slab of GaN with Si3N4-covered polar faces, Ga atom (bonded to 1 H at 1.81 Å and 4 N at 1.97 to 2.02 Å; bonded to the added H; 4.0 Å into the GaN from the interface at the N face (000-1) of GaN) at interstitial H (charge -1; 4.7 Å into the GaN from the interface at the N face (000-1) of GaN) in a stack by PBEsol ΔSCF on HSE06 geometries (remark: atoms' shifts narrowly missed their lab check; one small model of the interface) -> Ga 2p XPS peak shift towards higher binding energy from the mean peak position inside defect-free GaN -0.63 eV, initial-state contribution to the Ga 2p core-level shift relative to the mean line position inside defect-free GaN -0.61 eV, ΔE_B(Ga 2p), final-state component, referred to the average line inside the GaN in the defect-free structure -0.02 eV
reaction Ru(EtCp)2* → Ru(cyclo[C(CHCH3)CHCHCHCH])(EtCp)* + H* on Ru(0001) precovered with 7.5 CO per nm², lateral cell area: 1.59 nm² by harmonic transition-state theory on rev-vdW-DF2 (remark: this method missed its lab check on clean surfaces' barriers; any barrier to entering the layer is left out; may be too fast, as any rise to the separated fragments isn't counted) -> log₁₀ of the reaction probability per gas-surface collision at 300 °C, without blocking by the layer 0.0
interstitial H in amorphous In-Ti-O with an In/Ti atomic ratio of 5/1, structure 2, 155 atoms per cell by HSE06 (relaxed in HSE06) (remark: a learned potential made the glass; not checked against measurements; the RPA puts such levels lower in energy) -> (+1/-1) transition level below the conduction band minimum (most stable site for each charge state, hydride only for charge -1) -0.93 eV, thermodynamic (+1/-1) level measured downwards from the conduction band minimum, with the site optimized separately for each charge state -0.44 eV
2H-WSe2 (P63/mmc), Mo on W's site next to interstitial H, 2H polytype, at the measured lattice, charge 0, C2v symmetry, local vibrational mode: the highest of 3 by HSE06 hybrid DFT -> harmonic frequency calculated in the 72-atom host supercell with one k-point 1353 cm^-1